DFT results

NaAgLi2Se2 [P-4m2] by HSE (remark: doubtful: it includes the strain energy of another functional's geometry) → formation energy referenced to the F-43m phases of NaLiSe and AgLiSe 6.358 meV atom⁻¹